| crystal | space group | system | method | largest local spin magnetic moment μ_spin [μ_B] |
|---|---|---|---|---|
| gadolinium oxide chloride(100) surface | P4/nmm | thickness t = 9.7 Å | LDA | 6.861 |
| PtCoO₂ delafossite | - | rhenium dopant on a cobalt site, substituted fraction x = 1/7 | r2SCAN | 2.311 |